SevenNet-l3i5 (machine-learned potential) run on orthorhombic CoPd (space group Pmma), +3% biaxial strain parallel to (001) finished: E_strain = 17.22 meV atom⁻¹, half-trace of the in-plane stress tensor (compression negative) = 6.606 GPa
r²SCAN+D3(BJ)+SOC run on VCl3 (space group C2/m) finished: net magnetization = 0.50 μ_B/atom